HSE run on rhombohedral ordered Cs1.5Rb0.5O in R3m, no. 160 finished: volume = 35.9 Å³ per atom
r²SCAN run on rhombohedral Tl2Ca8O9 in R-3m, no. 166 finished: volume = 15.3 Å³ per atom
r²SCAN run on hexagonal TlPbBiF6 in P-6, no. 174 finished: volume = 15.7 Å³ per atom
r²SCAN run on hexagonal Ba3MgZn2Si3 in P-62m, no. 189 finished: volume = 28.1 Å³ per atom